Simulation summary

crystal  symmetry  functional  result
Hf₂Pd₃Zn  P4mm  r²SCAN  mean Bader charge (Hf) 1.72 e; mean Bader charge (Pd) -1.06 e; mean Bader charge (Zn) -0.24 e
Ba₂AgIn₂  C2/m  r²SCAN  electrons per atom (filled shells, In 5p) 2.8; band centre from the Fermi level (filled shells, In 5p) -1.37 eV
SrMg₂Sn  P4/nmm  r²SCAN  reflectance (450 nm) 55 %; reflectance (550 nm) 58 %; reflectance (633 nm) 50 %; reflectance (650 nm) 48 %
CrFeNi₂  I4̄m2  r²SCAN  formation energy 0.01 eV/atom